Calculations on a C atom (in CH4Cl2HfN; bonded to 3 H and N) of the adsorbed product of the step O-HfCl3* + MeNH2 → O-HfCl2(NHMe)* + HCl (earlier: HfCl4 binds at O-H and loses Cl as HCl) on α-cristobalite SiO₂(101) surface with 4.9 single silanol groups per nm² (adsorbate coverage of 0.61 per nm²) with r2SCAN ΔSCF on r2SCAN+rVV10 geometries (remark: not checked against measurements; the product may have lower forms) yield a core-level C 1s binding-energy shift (relative to C bonded to 3 H and N in gaseous MeNH2) of -0.51 eV, an initial-state part of the C 1s shift (relative to C bonded to 3 H and N in gaseous MeNH2) of 0.69 eV and a final-state (screening) part of the C 1s shift (relative to C bonded to 3 H and N in gaseous MeNH2) of -1.20 eV.
Calculations on MoO(CH2CHCH2) adsorbed on Mo(110) with rev-vdW-DF2 yield a q_Bader(ads) of -1.45 e, a ΔΦ upon adsorption (1 adsorbate per 1.12 nm²) of -0.61 eV and a highest harmonic vibrational frequency of the adsorbate of 3054 cm-1.